{"formula": "ZB AsGa", "case": "arsenic-on-gallium antisite paired with an interstitial hydrogen atom, charge 0, spin 1/2, about C3v symmetry, nucleus: As with 3 Ga at 2.45 to 2.46 Å and 1 As at 2.52 Å, with the most spin, mean of 3 alike", "xc": "DD-PBE0 on HSE06 geometries", "remark": "this charge is never the stable one", "quadrupole coupling constant e²qQ/h of ⁷⁵As [MHz]": 94.2, "Voronoi spin population of the atom [electrons]": 0.168}